La₅Si₂Bi₂ (space group Cmce), (0 0 1) facet, terminated by 2 La, with Si beneath by r2SCAN+rVV10 => local moment on the lanthanum atoms nearest the surface 0.15 Bohr magnetons
B1 cerium mononitride, (1 1 0) facet, CeN-terminated, with CeN beneath by r2SCAN => local moment on the cerium atoms nearest the surface 0.93 Bohr magnetons
iron digermanide (space group Fm3̄m), (1 1 0) facet, terminated by half a layer of FeGe₂, with FeGe₂ beneath by r2SCAN => local moment on the iron atoms nearest the surface 2.53 Bohr magnetons
CuAl2-type iron distannide, (1 0 1) facet, Sn-terminated, with Fe beneath by r2SCAN => local moment on the iron atoms nearest the surface 2.64 Bohr magnetons
Ti₂CrRh (space group P4/mmm), (1 0 0) facet, terminated by half a layer of Ti, with CrRh beneath by r2SCAN => local moment on the titanium atoms nearest the surface 0.63 Bohr magnetons
barium nickel vanadate (space group R3̄), (0001) facet, terminated by half a layer of Ba, with O beneath by r2SCAN+U => local moment on the nickel atoms nearest the surface 1.67 Bohr magnetons
Gd₄GeO₈ (space group Pnma), (1 1 0) facet, Gd-terminated, with O, O, O, 2 O, Gd, GdO, Ge, GdO, O, O, GdO, Ge, GdO, Gd, 2 O, O, O, O, Gd, Gd, O, O, O, 2 O and Gd beneath by r2SCAN => local moment on the gadolinium atoms nearest the surface 6.77 Bohr magnetons
Ba₂AgTeO₆ (space group I4/m), (1 1 2) facet, O-terminated, with O and O beneath by r2SCAN => local moment on the silver atoms nearest the surface 0.01 Bohr magnetons
CeNiAl₄ (space group Cmcm), (1 0 0) facet, CeNiAl₄-terminated, with CeNiAl₄ beneath by r2SCAN => local moment on the cerium atoms nearest the surface 1.04 Bohr magnetons
Hf₃Fe₂Si₃ (space group Cmcm), (0 2 1) facet, HfFe-terminated, with Si beneath by r2SCAN => local moment on the iron atoms nearest the surface 2.59 Bohr magnetons